First-principles data

The (110) facet of Ni2PtSc3 [P4/mmm, #123] (9.0 Å film) was studied in HISS, where its work function equals 3.57 eV.
The (100) facet of GaLa5Se4 [I4/m, #87] (19.2 Å film) was studied in HSE, where its work function equals 2.50 eV.
Within r2SCAN+SOC, the (001) facet of Pd4PtTa2 [C2/m, #12] (12.6 Å film) is found to have a work function of 4.63 eV.
Within MS-B86bl, a (100) film of Cu4Mg2Ca (about 13 Å thick (on the ordered crystal's own axes), with Ag for the outermost Cu) is found to have a work function of 3.73 eV.
The (10-10) facet of Au3Mg4As [R-3m, #166] (5.3 Å film) was studied in MS-B86bl, where its work function equals 4.05 eV.
The (010) facet of Sn3GaPt2Ca2 [Cm, #8] (10.9 Å film) was studied in HSE, where its work function equals 3.91 eV.
The (10-10) facet of Sn3Ni2RhSc3 [P-62m, #189] (12.6 Å film) was studied in BEEF-vdW, where its work function equals 3.91 eV.
Within r²SCAN, a (0001) film of Fe (about 8 Å thick, with Ag for the outermost Fe) (remark: doubtful) is found to have a work function of 4.68 eV.
The (001) facet of PtCaGe [P2_1/c, #14] (7.0 Å film) was studied in r²SCAN, where its work function equals 3.82 eV.
A (100) film of V5Mo2 (about 9 Å thick ({332} on the underlying cubic axes), with Nb for the outermost V) was studied in HISS, where its work function equals 3.51 eV.
The (11-20) facet of Au2GeSb [R-3m, #166] (4.0 Å film) was studied in r2SCAN+SOC, where its work function equals 4.43 eV.
The (100) surface of TlFeS2 [C2/m] (15.1 Å film) was studied in r2SCAN+rVV10 (remark: not the ground state; doubtful), where its work function equals 4.09 eV.